formula	space group	case	theory	remark	result
CrMoCN	P-3m1	-	PET-OMat-S (machine-learned potential)	-	ΔHf -0.3 eV/atom
AlVO4	Fd-3m	-	TASK	-	hole effective mass (harmonic mean over directions) 1.459 mₑ
Pt2Ag5Au5	Pmmm	superlattice with 1/1 periodicity	LDA	doubtful: it includes the strain energy of another functional's geometry	ΔHf 0.0 eV/atom
YPtSiGe	Amm2	1 + 1 superlattice	r2SCAN	-	average distance d_avg from Ge to the 3 nearest atoms 2.447 Å